DFT results

Na2TbAu2Te4 (#12)
functional: DFT (r2SCAN)
density ρ: 6.88 g cm⁻³
energy relative to the most stable decomposition products: 66 meV per atom
DOS at EF: 0.21 per eV per atom

Y2Os3Si5 (P4/mnc)
functional: DFT (r2SCAN)
enthalpy of formation: -0.8 eV per atom

Mg5Ti2Nb2C3O6 (#164)
functional: DFT (r2SCAN)
modulus of rigidity (G): 146 GPa
Young's modulus E: 353 GPa

Sc15Pd4Al5 (#160)
functional: DFT (r2SCAN)
density ρ: 4.13 g cm⁻³
energy relative to the most stable decomposition products: 26 meV per atom
cohesive energy (E_coh): 4.47 eV per atom
DOS at EF: 0.86 per eV per atom

ThSiSe (#11)
functional: DFT (r2SCAN)
energy relative to the most stable decomposition products: -20 meV per atom
DOS at EF: 0.08 per eV per atom

WTeSe (#160)
functional: r2SCAN+rVV10
V/N: 23 Å^3/atom

LiCuMgSe2 (#156)
functional: DFT (r2SCAN)
total magnetic moment per atom: 0.0 μB/atom

Tl6Cd2Br3Cl7 (#8), (31-1) surface
functional: r2SCAN+rVV10
specific surface energy: 0.3 J/m^2

Rh4Pt2Be5 (#107)
functional: DFT-LDA
enthalpy of formation: -0.6 eV per atom

Ba3Ge4Se (Pnma)
functional: r2SCAN+rVV10
total magnetic moment per atom: 0.0 μB/atom

Lu8InAl7O24 (#2)
functional: PBE0
total magnetic moment per atom: 0.0 μB/atom

BaLaYSnOS (#63)
functional: r2SCAN+rVV10
density ρ: 5.81 g cm⁻³
energy relative to the most stable decomposition products: 233 meV per atom
cohesive energy (E_coh): 5.41 eV per atom
DOS at EF: 0.40 per eV per atom

Cu2CdAl3PS5 (P-4)
functional: hybrid DFT (HSE06)
calculated lowest direct bandgap: 2.60 eV
calculated band gap with SOC: 2.60 eV

VAl2Ge (#139)
functional: DFT (r2SCAN)
V/N: 15 Å^3/atom

La4Zn3O9 (#62)
functional: DFT (r2SCAN)
V/N: 14 Å^3/atom

CsRbSn2P2 (#11)
functional: DFT (r2SCAN)
compression modulus: 20 GPa